- Ca2PdPtO6 (space group P312, No. 149): DFT-PBEsol static dielectric constant 11
- AuBS2 (space group P21, No. 4): DFT-PBEsol (remark: doubtful) static dielectric constant 14
- Zr4Au4AlGa3 (space group P-43m, No. 215): r2SCAN+D3(BJ)-ATM (remark: doubtful) static dielectric constant 22
- Mg6SnO8 (space group Fm-3m, No. 225): DFT-PBEsol static dielectric constant 10
- Al2Si2S3O3 (space group P1, No. 1): DFT-PBEsol static dielectric constant 11
- Mg8S6TeSe (space group I-42m, No. 121): DFT-PBEsol static dielectric constant 7
- Ca6TiO8 (space group Fm-3m, No. 225): DFT-PBEsol static dielectric constant 16
- Cs4Pd2Te3Se (space group Pm, No. 6): DFT-PBEsol static dielectric constant 11